Simulation summary

formula; symmetry; system; theory; energy in PBEsol above the mixture of its competing phases [meV per atom]
tetragonal Ga₂Mg₂Lu; I4/mmm; compare: mixture; PBEsol against the same mixture; 63
tetragonal Ga₃MgGe; P4/nmm; compare: mixture; PBEsol against the same mixture; 54
Fe2B3; P63/mmc; compare: mixture; PBEsol against the same mixture; 41
trigonal NiSi₄; P-3m1; compare: mixture; PBEsol against the same mixture; 147
CaNiH3; Pm-3m; compare: mixture; PBEsol against the same mixture; -44
rhombohedral PdLiF₂; R-3m; compare: mixture; PBEsol against the same mixture; -17
hexagonal NiNdAs; P6₃/mmc; compare: mixture; PBEsol against the same mixture; -54
monoclinic NpCa₂LiO₆; P2₁/c; compare: mixture; PBEsol against the same mixture; -12
ScCoSi2; Cmcm; compare: mixture; PBEsol against the same mixture; 67
cubic Co₂LiGe; Fm-3m; compare: mixture; PBEsol against the same mixture; -2
cubic Ga₃Ca; Pm-3m; compare: mixture; PBEsol against the same mixture; 120
LiSn2; P4/mmm; compare: mixture; PBEsol against the same mixture; 0.0
TbMgNiH4; P213; compare: mixture; PBEsol against the same mixture; 75
tetragonal ordered CaMg₀.₅Cd₀.₅; P4/mmm; compare: mixture; PBEsol against the same mixture; 14